First-principles data

When Ag2HgSnTe4 in I-42m is calculated with r²SCAN+rVV10, the bulk modulus is 44 GPa.